Q: What does r²SCAN on r²SCAN+rVV10 geometries give for a surface Zr atom (bonded to 6 O, and to Cl of the adsorbate; 1.1 Å below the adsorbate-free surface's top heavy atom; one of 2 alike) beside intact adsorbed SiHCl3 on bare monoclinic ZrO2(-111) (coverage 0.75 per nm²) (remark: at best metastable, as a reacted form is lower)?
A: The ground-state Bader charge of Zr is 2.63 e, the Bader charge on Zr in the core-hole state, including the charge of the hole is 2.68 e and the full span of initial-state Zr 3d5/2 XPS shifts within the set of like atoms (highest − lowest) is 0.25 eV.